Relaxed structures from a DFT study of the recoil ejection of H from the surface of GaAs(100)-(2×2), ending in As dimers with one H each

They can include metastable forms, forms that only their symmetry keeps from distorting, and reference structures, such as a clean host or a free molecule. Many lattices were held, and may come from another functional. Learned potentials proposed many of the starting structures, and made any amorphous part.

A slab (40 As, 32 Ga and 8 H atoms), relaxed in r2SCAN with the first 36 atoms held:
80
Lattice="11.2952 0 0 0 11.2952 0 0 0 27.7" pbc="T T F"
H 3.93 3.989 2
H 10.189 4.482 2
H 9.578 9.637 2
H 4.541 10.13 2
As 6.582 0.918 3.049
As 1.889 1.906 3.049
As 0.935 6.565 3.049
As 7.537 7.554 3.049
As 3.645 3.647 3.444
As 10.473 4.824 3.444
As 9.293 9.295 3.444
As 4.826 10.472 3.444
Ga 2.819 0.202 4.573
Ga 5.653 2.621 4.573
Ga 0.199 2.83 4.589
Ga 2.625 5.642 4.589
Ga 8.466 5.85 4.573
Ga 0.005 8.269 4.573
Ga 5.846 8.477 4.589
Ga 8.273 11.289 4.589
As 9.883 1.412 5.899
As 7.059 4.236 5.864
As 4.236 7.059 5.899
As 1.412 9.883 5.864
As 4.236 1.412 6.125
As 9.883 7.059 6.125
As 1.412 4.236 6.158
As 7.059 9.883 6.158
Ga 0 0 7.434
Ga 5.648 0 7.434
Ga 2.824 2.824 7.434
Ga 8.471 2.824 7.434
Ga 0 5.648 7.434
Ga 5.648 5.648 7.434
Ga 2.824 8.471 7.434
Ga 8.471 8.471 7.434
As 1.444 1.372 8.874
As 7.028 1.452 8.873
As 4.279 4.2 8.861
As 9.839 4.272 8.86
As 7.091 7.019 8.874
As 1.38 7.1 8.874
As 9.926 9.848 8.861
As 4.193 9.919 8.861
Ga 8.488 -0.001 10.176
Ga 11.276 2.825 10.175
Ga 2.841 5.647 10.176
Ga 5.63 8.472 10.176
Ga 5.65 2.839 10.417
Ga 8.469 5.633 10.418
Ga 0.002 8.487 10.417
Ga 2.822 11.28 10.417
As 9.881 1.414 11.545
As 1.409 4.238 11.52
As 4.234 7.061 11.545
As 7.057 9.884 11.522
As 4.234 1.413 11.915
As 7.059 4.237 11.938
As 9.882 7.061 11.915
As 1.411 9.885 11.937
Ga 2.595 2.851 13.147
Ga 0.224 5.623 13.15
Ga 8.244 8.498 13.149
Ga 11.274 0.23 13.163
Ga 8.491 2.595 13.162
Ga 5.626 5.877 13.163
Ga 2.844 8.244 13.163
Ga 5.871 11.271 13.151
As 10.475 3.647 14.302
As 3.642 4.825 14.3
As 4.829 9.294 14.302
As 9.29 10.473 14.3
As 7.545 0.919 14.706
As 0.926 1.908 14.705
As 1.896 6.567 14.705
As 6.573 7.555 14.705
H 10.166 3.995 15.744
H 3.951 4.476 15.74
H 4.52 9.642 15.743
H 9.6 10.124 15.741
